Simulation summary

r²SCAN+rVV10 shifted to the HSE06 gap run on monoclinic C10H5Ag2N3O4 (space group Cc, #9) finished: onset of direct absorption at 1 per μm = 3.38 eV, computed onset above band gap = 0.13 eV, onset of direct absorption at 10 per μm = 3.63 eV, direct absorption at 589 nm = 0.00 per μm, efficiency of an ideal solar cell 0.5 μm thick by direct absorption = 1.9 %